The removal of one surface atom as GeH(g) on germanium (100)-(2×1) with a single hydrogen on each dimer atom (1.28 nm² cell) was studied in r2SCAN+rVV10 (remark: not checked against measurements; an upper bound), where its removal energy of the most easily removed site found, with surface species providing any ligands equals 5.78 eV.
Within HSE06//r2SCAN+rVV10, the removal of one surface atom as TiF4(g) on SrO-terminated tetragonal SrTiO3(001), initially clean, with 7.4 HF nm⁻² adsorbed (1.21 nm² cell) (remark: not checked against measurements; a rebuilt layer, which a real surface needn't reach; an upper bound) is found to have a removal energy of the most easily removed site found, with surface species providing any ligands of 4.85 eV.